With r²SCAN+rVV10//rev-vdW-DF2, we obtain for Al(CH3)3 adsorbed on the PF3-precovered (3.0 nm⁻²), Al/Rh-terminated RhAl(110) surface (A = 1.01 nm²) (remark: a rough estimate, and no saddle) an energy to press the molecule through the layer, relative to the gas of 0.07 eV.